orthorhombic Co3NiSi8 (space group Cmmm, #65)
functional: DFT (LDA)
density of states within about 0.4 eV of the Fermi level: 0.250 states/eV per atom

CoNi4Si10 (space group Immm), Ag substituting for Ni (site 2 of 2), 1 in 8
functional: PW91
density of states within about 0.4 eV of the Fermi level: 0.270 states/eV per atom

trigonal Hf4TaS6Te4 (space group P-3m1, #164), I dopant on a Te site (I_Te) (site 2 of 2), on 1 of 16 sublattice sites
functional: rVV10
density of states within about 0.4 eV of the Fermi level: 0.388 states/eV per atom

trigonal HfTiVN3 (space group P3m1, #156), neutral Hf-site vacancy (v_Hf), 24-atom supercell
functional: DFT-r2SCAN
density of states within about 0.4 eV of the Fermi level: 0.395 states/eV per atom